{"compound": "intermetallic SrPdAl3", "space_group": "I4mm", "method": "r2SCAN+rVV10", "density of electronic states g(E) within roughly 0.2 eV on either side of the Fermi level [states/eV per atom]": 0.416}
{"compound": "ordered CsPbBr1.5Cl1.5", "space_group": "Cm", "method": "DFT-LDA", "remark": "doubtful: it relaxed to a cell whose proportions differ from the given one's by over 8%", "E_f [eV per atom]": -1.6}